Computed values

## gas-phase reaction Ru(dmpd)2 + H2 → Ru(dmpd)H + Hdmpd, dmpd: 2,4-dimethylpentadienyl
ωB97M-V//PBE0-D3(BJ) results
remark: not checked against measurements
enthalpy of reaction at 298 K: 222.3 kJ mol⁻¹
ΔG_rxn at 298 K and 1 bar: 186 kJ mol⁻¹
ΔG_rxn at 500 K and 1 bar: 163 kJ mol⁻¹
ΔG_rxn at 700 K and 1 bar: 142 kJ mol⁻¹

## SiI transfer from adsorbed cyclo[CH(SiI)CHCHCHCH] to the Si-terminated (011) surface of MnP-type RhSi (indexed with b < a < c) to leave adsorbed Cp
r2SCAN+rVV10//rev-vdW-DF2 results
remark: not checked against measurements
reaction energy for separately adsorbed reactants and products: 0.73 eV

## silicon at the coherent Rh(111)//Ru(0001) interphase boundary, solute coverage 1 atom per 0.75 nm², 1:1 coincidence cell, 0° rotation, Ru strained -0.6% and -0.6%
DFT (PBEsol) results
remark: the same calculation in r2SCAN missed its lab check; an idealized interface, with no sites tried inside the Ru; the conductor would break within itself first
change in ideal work of separation per segregant atom, Rice-Wang thermodynamic model, segregant on the Ru fracture surface (negative if embrittling): 0.51 eV

## a-InGaZnO (In:Ga:Zn = 2:1:2), O atom (bonded to 2 Ga and 1 Zn; 3.49 Å from the defect) at an O vacancy holding one H (charge +1; as H on metal; the missing O was bonded to 2 In and 2 Zn; nearest metals Zn at 1.8 Å, Zn at 1.9 Å, In at 2.2 Å, In at 2.6 Å and Ga at 3.4 Å)
DFT (r2SCAN) results
remark: not checked against measurements; a learned potential made the glass; without the cell's charged background, about 0.2 eV higher per unit of positive charge; with the core hole its sign may differ
O 1s binding energy shift without final-state effects, relative to the O average in the defect-free film: -0.08 eV
change in the atom's initial-state O 1s binding energy on introducing the defect: 0.01 eV

## amorphous ternary oxide containing indium and gallium in a mole ratio of 1 to 5, Ga atom (neighbours O at 1.84, 1.85, 1.88 and 1.92 Å; nearest metal Ga at 2.94 Å; 2.39 Å from the defect) at an O vacancy (charge +2; the missing O was bonded to 1 In and 3 Ga; nearest metals In at 2.0 Å, Ga at 2.2 Å, Ga at 2.4 Å, Ga at 2.8 Å and Ga at 3.3 Å)
DFT (r2SCAN) results
remark: such values missed their lab check; a learned potential made the glass; includes a lasting rearrangement of the glass
⁷¹Ga C_Q: 27.1 MHz
η (EFG): 0.19

## (10-10)-oriented AlN whose outermost Al atoms each carry one OH and whose outermost N atoms each carry one H, surface O atom (bonded to Al, and to Hf of the adsorbate; accepting an H bond from N; level with the adsorbate-free surface's top heavy atom) beside the adsorbed product of the step O-H* + Hf(NMe2)4 → O-Hf(NMe2)3* + HNMe2, adsorption density 1.08 nm⁻²
r2SCAN on r2SCAN+rVV10 geometries results
remark: the surface is metastable, as it has a lower form; the product may have lower forms
ground-state Bader charge of O: -1.47 e
final-state partial charge on O from Bader analysis, including the charge of the core hole: -0.85 e

## amorphous InGaZnO4, Ga atom (neighbours O at 1.79, 1.84, 1.87 and 1.92 Å; nearest metal Ga at 3.16 Å; 2.33 Å from the defect) at interstitial H (charge +1; as a hydroxyl; nearest metals Ga at 2.3 Å, In at 2.7 Å, In at 2.8 Å, Ga at 2.8 Å and In at 3.0 Å)
HSE06 on r2SCAN geometries results
remark: such values missed their lab check; a learned potential made the glass; the sign means little, as η is near 1
⁷¹Ga C_Q: -18.1 MHz
η (EFG): 0.98

## CH3O(ads) → HCHO(ads) + H(ads) on the Ru(10-15) surface
optB88-vdW//rev-vdW-DF2 results
remark: the same calculation in rev-vdW-DF2 missed its lab check
activation energy (Ea) relative to the adsorbed reactant state: 0.67 eV

## Ta3N5 in Cmcm, S on N's site, on the 8f site with 3 Ta neighbours at a mean 2.01 Å, with chemical potentials relative to the elements of -0.98 eV for S and -1.02 eV for N
r2SCAN with HSE06 band edges results
remark: not converged with the cell's size; not checked against measurements
defect formation energy at the valence band maximum (q = +1): -0.47 eV
defect formation energy at mid-gap: 0.67 eV

## the aqueous cleavage of the Si-Si bond of SiH(SiH3)2-SiH3 (a cluster model of silicon) by F⁻, 3 further explicit waters, etchant at 1 mol/L, direct path with no adduct
LC-ωPBE-D3(BJ)/SMD//B3LYP-D4 results
remark: this method missed its lab check
Gibbs energy of activation at 25 °C taken as the largest increase from the reactants or any preceding minimum: 138.3 kJ mol⁻¹
log10 k (Eyring, per bond, k in s⁻¹, 25 °C, 1 M etchant): -11.4

## clean Cu(111), surface Cu atom (bonded to 9 Cu, and to C of the adsorbate; 0.1 Å above the adsorbate-free surface's top heavy atom; one of 3 alike) beside reacted Fe(CO)5 (split into C4FeO4 (on Cu) and CO (on Cu)), adsorption density 1.14 nm⁻²
r2SCAN ΔSCF on r2SCAN+rVV10 geometries results
remark: its lab check passed, but had no case like this; other products may be lower
binding energy Eb of the copper 2p3/2 level with respect to the Fermi energy after calibration to one experimental line: 933.01 eV
binding energy offset of the copper 2p3/2 photoemission peak from the substrate's own peak: 0.21 eV
Cu 2p3/2 core-level shift excluding final-state screening, relative to the same line of the substrate: 0.29 eV
final-state (screening) contribution to the Cu 2p3/2 binding energy shift from the substrate line: -0.08 eV

## Σ21 (4-21)[11-2] symmetric tilt grain boundary in rock-salt HfN
DFT (r2SCAN) results
remark: not checked against measurements
ideal fracture energy referenced to plain, relaxed crystal surfaces: 2.90 J/m^2
energy per unit area to cleave the defect-free crystal along the boundary planes: 4.66 J/m^2

## gas-phase dissociative ionization e⁻ + HNsBu2 → CH3CH2CH(CH3)NH⁺ (rearranged) + CH3CHCH2CH3 + 2 e⁻, parent molecule: di-sec-butylamine
PBE0-D3(BJ)//ωB97X-D3(BJ) results
thermochemical onset at 0 K: 7.97 eV

## CF3⁺ + Zn(CF3) + 2e⁻ fragmentation channel of gas-phase Zn(CF3)2 under electron impact
B2GP-PLYP-D3(BJ)//ωB97X-D3(BJ) results
remark: not checked against measurements
thermochemical onset at 0 K: 12.03 eV

## NiAl in Pm-3m, Sn on Ni's site
DFT (r2SCAN) results
point-defect relaxation volume from a 216-site supercell calculation: 15.3 Å3
nearest defect atom–Al distance: 2.68 Å
Bader charge on the Sn point-defect atom: -1.24 e

## gas-phase DEA reaction GaH3(AsH3) + e⁻ → GaH2(AsH3)⁻ + H
CCSD(T)//ωB97X-D3(BJ) results
remark: not checked against measurements
thermochemical onset at 0 K: 2.33 eV